## hexagonal SrNiO₃, [1-100] axis strained uniaxially by -3%
GGA-PBEsol results
remark: doubtful
hole mass (harmonic mean over directions): 3.466 m_e